First-principles data

DFT (r2SCAN) gives alpha-RbN3 (I4/mcm) a formation enthalpy of -0.18 eV atom⁻¹. Experimentally, it has a formation enthalpy of -0.42 kJ/mol, or -0.0011 eV/atom (298 K).
DFT (r2SCAN) predicts that Pt2NiSc3 (P-3m1) has an optical dielectric constant (real part, 633 nm) of -4.4 and an imaginary part of the dielectric function at 633 nm of 7.0.